Simulation summary

the study of adsorption in HSE06+D4 (starting from r2SCAN's structures) predicts that a (10-12)-oriented V3GaO9 surface in P63/m has an E_ads of H2O (HSE06+D4) of -0.94 eV.
the study of adsorption in HSE06+D4 (starting from r2SCAN+rVV10's structures) gives a (01-18)-oriented HfCa3P2Se2 surface in R-3m (slab: large) an E_ads of H2O (HSE06+D4) of -0.83 eV.